Simulation summary

Crystal	System	Functional	Remark	¹¹⁵In quadrupolar coupling constant C_Q [MHz]
amorphous mixed oxide of indium, gallium and zinc in the atomic proportions 2:2:1	In atom (bonded to 5 O at 2.04 to 2.32 Å), defect-free, quenched sample 6	HSE06 on r²SCAN geometries	such values missed their lab check, which had only other elements; a learned potential made the glass	-159
am-InGaZnO$_{4}$	In atom (bonded to 5 O; to 6 O without the defect; 3.60 Å from the defect) at an O vacancy (charge +2; the missing O was bonded to 2 In and 2 Zn; nearest metals Zn at 2.2 Å, In at 2.4 Å, In at 2.4 Å, Ga at 3.0 Å and Zn at 3.5 Å)	LAK on r²SCAN geometries	such values missed their lab check, which had only other elements; a learned potential made the glass; includes a lasting rearrangement of the glass	236
amorphous In-Ga oxide (In:Ga = 3:1)	In atom (bonded to 6 O at 2.05 to 2.34 Å), defect-free, quenched sample 2	r²SCAN with semicore states	such values missed their lab check, which had only other elements; a learned potential made the glass	150
am-In$_{2}$O$_{3}$	In atom (bonded to 5 O; 3.10 Å from the defect) at interstitial H (charge +1; as a hydroxyl; nearest metals In at 2.6 Å, In at 2.6 Å, In at 2.6 Å, In at 3.1 Å and In at 3.5 Å)	LAK on r²SCAN geometries	such values missed their lab check, which had only other elements; a learned potential made the glass	218